First-principles data

triclinic CaO₅Si₂, tin at the silicon position (site 5 of 5), 1 in every 8 substituted by HSE06 → lattice constant a 6.740 angstrom, cell parameter along the b axis 7.364 angstrom, lattice parameter c 7.654 angstrom, average bond length at the dopant site (4 nearest neighbors) 1.927 angstrom, relative change in volume per atom 5.737 %
HfNiP (space group Pnma), V substituting for Hf, 1 in 8 by r2SCAN → lattice constant a 6.229 angstrom, cell parameter along the b axis 3.661 angstrom, lattice parameter c 7.073 angstrom, average bond length at the dopant site (11 nearest neighbors) 2.717 angstrom, relative change in volume per atom -1.847 %
discandium carbide (space group P3̄m1, #164), germanium at the carbon position, 25% Ge substitution by r2SCAN → lattice constant a 3.481 angstrom, lattice parameter c 5.708 angstrom, average bond length at the dopant site (6 nearest neighbors) 2.572 angstrom, relative change in volume per atom 10.67 %
Ag2Ga3Al6 (space group R-3m), Cd substituting for Ga (site 1 of 2), 1 in 12 by r2SCAN → lattice constant a 2.939 angstrom, lattice parameter c 73.35 angstrom, average bond length at the dopant site (12 nearest neighbors) 2.919 angstrom, relative change in volume per atom 0.887 %
Bi₂Ga₂Sn (space group I4/mmm, #139) by PBEsol → lattice constant a 3.814 angstrom, lattice parameter c 17.56 angstrom, density 8.792 g/cc, average nearest-neighbor distance 3.006 angstrom, shortest interatomic distance 2.697 angstrom
CuGa₃In (space group P2₁/m, #11) by r2SCAN → lattice constant a 6.348 angstrom, cell parameter along the b axis 3.938 angstrom, lattice parameter c 7.626 angstrom, density 7.238 g/cc, average nearest-neighbor distance 2.572 angstrom, conventional unit-cell parameter β 111.1 degrees
BaSi2 (space group P4332), Lu substituting for Ba, 1 in 8 by PBEsol → lattice constant a 6.597 angstrom, average bond length at the dopant site (8 nearest neighbors) 3.163 angstrom, relative change in volume per atom -2.966 %
AlGa₅N₂P₄ (space group Cm, #8) by r2SCAN → lattice constant a 13.57 angstrom, cell parameter along the b axis 3.629 angstrom, lattice parameter c 8.588 angstrom
Au₄BiPd₄ (space group C2/m, #12) by PBEsol → lattice constant a 9.552 angstrom, cell parameter along the b axis 8.686 angstrom, lattice parameter c 3.981 angstrom, density 15.73 g/cc, average nearest-neighbor distance 2.830 angstrom, mean Au–neighbor distance (12 nearest neighbors) 2.860 angstrom
ordered Cd₀.₅Zn₀.₅S (space group Pm, #6), phosphorus at the sulfur position (site 4 of 8), 1 in every 16 substituted by PBEsol → lattice constant a 6.836 angstrom, cell parameter along the b axis 3.923 angstrom, lattice parameter c 13.25 angstrom, average bond length at the dopant site (4 nearest neighbors) 2.442 angstrom, relative change in volume per atom -0.115 %
zinc-blende TiC (space group F-43m) by r2SCAN → lattice constant a 4.723 angstrom
CaScCuSe3 (space group Cmcm), Ni substituting for Cu, 1 in 6 by r2SCAN → lattice constant a 3.880 angstrom, cell parameter along the b axis 13.09 angstrom, lattice parameter c 10.16 angstrom, average bond length at the dopant site (4 nearest neighbors) 2.391 angstrom, relative change in volume per atom -0.222 %
Mg₂O₆WZn (space group R3, #146), silver at the magnesium position (site 2 of 2), 1 in every 8 substituted by r2SCAN → lattice constant a 5.199 angstrom, lattice parameter c 13.95 angstrom, average bond length at the dopant site (6 nearest neighbors) 2.235 angstrom, relative change in volume per atom 2.329 %
AgGdMg₂ (space group I4/mmm, #139), tin at the magnesium position, 1 in every 16 substituted by PBEsol → lattice constant a 4.943 angstrom, lattice parameter c 7.023 angstrom, average bond length at the dopant site (8 nearest neighbors) 3.056 angstrom, relative change in volume per atom 0.587 %
MgPtSi (space group Pnma, #62), aluminum at the silicon position, 1 in every 16 substituted by r2SCAN → lattice constant a 6.534 angstrom, cell parameter along the b axis 4.093 angstrom, lattice parameter c 7.205 angstrom, average bond length at the dopant site (4 nearest neighbors) 2.517 angstrom, relative change in volume per atom 0.333 %
CaCu₁₁Si (space group P1̄, #2) by r2SCAN → lattice constant a 4.743 angstrom, cell parameter along the b axis 6.369 angstrom, lattice parameter c 6.408 angstrom